Computed values

## decomposition of adsorbed SiOC(CH3)(CHC(CH3)(O)) to adsorbed acetylacetonate and adsorbed atomic silicon on the (0001) surface of cobalt, acac: acetylacetonate
RPBE//rev-vdW-DF2 results
activation barrier relative to the adsorbed reactant: 0.83 eV

## a shorted capacitor of polar (Pca21) Hf0.5Zr0.5O2 (001) between Ti-ended TiN(111) electrodes, 8 cation planes thick, ordered alloy, rock-salt TiN strained to fit the film, abrupt single-domain model, polarization counted from cubic fluorite, with 1/2 F added for each outermost cation at its top interface, polarized toward the top interface
RPBE on r2SCAN+rVV10 geometries results
remark: not checked against measurements; the reference film became distorted at an interface; includes any change in the interface's reconstruction
energy change from the stoichiometric interface (relative to F2 at 0 K, uncorrected): -4.21 eV per F added

## gas-phase dissociative ionization e⁻ + CuCp(PMe3) → CuCp⁺ + PMe3 + 2 e⁻
r2SCAN-D4//ωB97X-D3(BJ) results
remark: not checked against measurements
Eth (thermochemical, 0 K): 9.99 eV

## diffusion of subsurface O toward the Al/Ni-terminated NiAl(110) surface, 7 O* per cell, areal density 10.0 nm⁻², weakest-binding O emerging from its minimum-energy site ≤ 2.15 Å deep to its minimum-energy surface site, other O* staying adsorbed
BEEF-vdW on rescaled rev-vdW-DF2 geometries results
remark: not checked against measurements; the saddle leads to a state with another adatom moved
overall activation energy (no ZPE): 0.74 eV

## hydroxylated anatase TiO2(001), with 4.7 terminal OH per nm², reaction O-H* + O-Ti(NMe2)3* → (O)2Ti(NMe2)2* + HNMe2 (later ligand exchange; following O-H* + Ti(NMe2)4 → O-Ti(NMe2)3* + HNMe2; the grafted Ti is bonded to one O of the surface), 1.28 nm² cell
RPBE//r2SCAN+rVV10 results
remark: not checked against measurements
reaction energy including product desorption, at the best site found: 0.28 eV

## InGaZnO4 in the amorphous phase, Zn atom (bonded to 4 O; 3.32 Å from the defect) at an O vacancy holding one H (charge -1; as H on metal; the missing O was bonded to 1 In, 1 Ga and 1 Zn; nearest metals Ga at 1.4 Å, In at 1.7 Å, Zn at 2.2 Å, Zn at 3.3 Å and In at 3.5 Å)
HSE06 on r2SCAN geometries results
remark: such values missed their lab check; a learned potential made the glass; metals trap two of the electrons, and in HSE06 such forms are almost never as stable as charge +1; the sign means little, as η is near 1
⁶⁷Zn C_Q: -16.3 MHz

## gas-phase dissociation Zr(NEtMe)4 → Zr(NEtMe)3 + NEtMe
ωB97M-V//ωB97X-D3(BJ) results
remark: not checked against measurements
bond dissociation energy D_0: 3.85 eV

## ordered Sc0.125Al0.875N (No. 8), O interstitial defect, ordered phase of the alloy
HSE06 results
remark: a lower state may be missing; a charge may not be stable; the carriers may be the host's own; this method missed its lab check
most positive stable charge: 2 e

## gas-phase reaction SiH2(NEt2)2 → SiH2(NEt2) + NEt2
a collision-limit estimate on r2SCAN-D4//PBE0-D3(BJ) results
remark: not checked against measurements
log₁₀ of the upper-bound high-pressure-limit rate coefficient in s⁻¹ at 200 °C: -17.5
log₁₀ of the upper-bound high-pressure-limit rate coefficient in s⁻¹ at 300 °C: -10.8
log₁₀ of the upper-bound high-pressure-limit rate coefficient in s⁻¹ at 400 °C: -6.1

## Ru(0001), with a quarter layer of O in hcp hollows (2×2), Ru atom (in C5H5Ru; bonded to 5 C, and to O and Ru of the surface) of the adsorbed product of the step RuCp2 → Ru(C5H5)* + C5H5*, coverage 0.99 per nm²
r2SCAN on r2SCAN+rVV10 geometries results
remark: the product may have lower forms
Bader atomic charge q(Ru) in the electronic ground state: 0.55 e
Bader charge on core-ionised Ru, counting the hole's positive charge: 0.25 e
number of electrons gained by the adsorbate on core-hole formation from Bader analysis, which overestimates the charge transfer: 1.12

## Al2SiO5 glass, reaction Si-O + H2O → Si-OH + H-O of one molecule with one Si-O bond, attack on Si bonded to 4 O, cleaving one typical 1.6 Å bond to O that bridges 2 Si at 137°
rev-vdW-DF2 on r2SCAN+rVV10 geometries results
remark: not checked against measurements; a learned potential made the glass; other bonds change too; the search is unsure in glasses with a metal
energy of the pre-reaction complex relative to the gas-phase molecule and the bare glass: -0.47 eV

## CH3CH2CH2CH3 on Al/Ir-terminated IrAl(110)
r2SCAN+rVV10//rev-vdW-DF2 results
remark: the same calculation in rev-vdW-DF2 missed its lab check on binding energies
harmonic Gibbs free energy of adsorption at 10 Pa and 200 °C: 0.61 eV
harmonic Gibbs free energy of adsorption at 10 Pa and 300 °C: 0.84 eV
harmonic Gibbs free energy of adsorption at 10 Pa and 400 °C: 1.06 eV

## gas-phase dissociative attachment (e + Ta(NH2)5 → NH2⁻ + Ta(NH2)4)
PBE0-D3(BJ)//ωB97X-D3(BJ) results
remark: not checked against measurements
Eth (thermochemical, 0 K): 2.92 eV

## GaN (No. 186), cubic stacking inclusion, four layers thick, on (0001), for the pair of interfaces, repeat distance 57 Å
TASK on r2SCAN geometries results
remark: not checked against measurements
computed band gap reduction: 0.215 eV
valence-band offset relative to the perfect crystal (positive when the edge is higher): 0.109 eV
E_CBM − E_CBM(perfect crystal): -0.107 eV

## In,Nb co-doped antipolar orthorhombic Pbca ZrO2 with 6.25% In and 6.25% Nb on the cation sites, relaxed lattice parameters and positions (zero stress), one Zr28In2Nb2O64 SQS, no configurational averaging
r2SCAN+rVV10 results
effective number of nearest neighbors of O: 3.4
average first-shell bond length of O: 2.141 Å

## the 180° domain wall on (11-20) in wurtzite AlP, the armchair inversion boundary, at +3% biaxial strain across the polar axis
r2SCAN+rVV10 results
remark: not checked against measurements
domain wall energy: 199.3 mJ/m²
areal energy barrier for rigid domain-wall motion by one step: 217.2 mJ/m²
polarization change from one side of the DW to the other: 173.4 μC cm⁻²